DFT results

| compound | symmetry | functional | result |
|---|---|---|---|
| monoclinic Mn3SiS2F6 | C2 | HSE06 hybrid DFT | calculated E_g (direct) 4.20 eV |
| orthorhombic Ba-Co-Sn compound BaCo2Sn8 | Cccm | r2SCAN meta-GGA | number of electrons in occupied 5p states per Ba atom 6.0; band center ε_5p − E_F of occupied Ba states -14.15 eV; number of electrons in occupied 3d states per Co atom 8.1; band center ε_3d − E_F of occupied Co states -1.64 eV; number of electrons in occupied 5s states per Sn atom 1.5; band center ε_5s − E_F of occupied Sn states -7.12 eV |
| monoclinic TlCuSbBr6 | C2 | r2SCAN+rVV10 | d_NN(Cu–Br) 2.44 angstrom; d_NN(Sb–Br) 2.68 angstrom; d_NN(Tl–Br) 3.19 angstrom |
| rhombohedral Ti-W compound Ti2W5 | R-3m | r2SCAN meta-GGA | ρλ along the worst axis 9.09 ×10⁻¹⁶ Ω m² |
| tetragonal Ce-Au-Al compound CeAu2Al2 | P4/nmm | r2SCAN meta-GGA | shear modulus of elasticity 40.9 GPa; elastic modulus (E) 108 GPa; transverse contraction ratio 0.32; ρ 9.57 g cm⁻³; bulk modulus B 101 GPa; universal anisotropy 0.40 |
| triclinic W-Mo compound WMo2 | P-1 | r2SCAN meta-GGA | ⟨V_Bader⟩(W) 16.6 Å³; ⟨V_Bader⟩(Mo) 15.3 Å³ |
| monoclinic sodium niobium sulfide (NaNbS6) | Cc | r2SCAN meta-GGA | bulk modulus B_0 24 GPa |
| tetragonal LaYSb2O8 | I-4 | r2SCAN meta-GGA | pressure coefficient of the band gap dE_g/dP 20.0 meV/GPa; calculated dE_g/d ln V -2.60 eV; calculated rate of change of the minimum vertical gap with the natural logarithm of volume -3.59 eV; bulk modulus B 130 GPa |
| monoclinic copper plutonium chloride (CuPuCl4) | C2/c | r2SCAN+rVV10 shifted to the HSE06 gap | refractive index n_b at 589 nm 1.83; real part of the refractive index at 589 nm with the electric field 38° off the a axis 1.88; n(589 nm) at 36° from c 1.96 |
| monoclinic cesium barium vanadium chloride (CsBa2VCl8) | P2/m | HSE06 hybrid DFT | calculated E_g (direct) 2.88 eV |
| CuNi2Br6 | P-1 | r2SCAN+U+rVV10 | d_NN(Cu–Br) 2.42 angstrom; d_NN(Ni–Br) 2.52 angstrom |
| BiCr2TiO8 | Cmmm | r2SCAN+U | lightness (L*) 53; a* value 4; CIELAB b* -1; C* 4 |
| trigonal tantalum niobium indium carbide (Ta3NbIn2C2) | P3m1 | r2SCAN meta-GGA | lightness (L*) 73; a* value 1; CIELAB b* -2; C* 2 |
| cubic Hf-Ni-Al compound HfNi4Al | F-43m | r2SCAN meta-GGA | electronic density of states N(E_F) with SO coupling 0.63 per eV per atom; SOC-corrected cohesive energy 5.13 eV per atom |
| tetragonal Ag-Al-Sn compound Ag15Al4Sn | P4/mmm | r2SCAN meta-GGA | free-carrier plasma frequency 7.20 eV; Fermi velocity v_F (rms) 10.8 ×10⁵ m/s; figure of merit ρ_0λ 10.8 ×10⁻¹⁶ Ω m²; lowest Drude plasma frequency 6.60 eV; highest plasma frequency ω_p in any direction 7.49 eV; ρ_0λ along the best axis 10.0 ×10⁻¹⁶ Ω m² |
| tetragonal V-Mo-Ru compound V14MoRu | P4/mmm | r2SCAN meta-GGA | number of electrons in occupied 3d states per V atom 4.0; band center ε_3d − E_F of occupied V states -1.42 eV; number of electrons in occupied 4d states per Mo atom 5.5; band center ε_4d − E_F of occupied Mo states -2.26 eV; number of electrons in occupied 4d states per Ru atom 7.3; band center ε_4d − E_F of occupied Ru states -3.08 eV |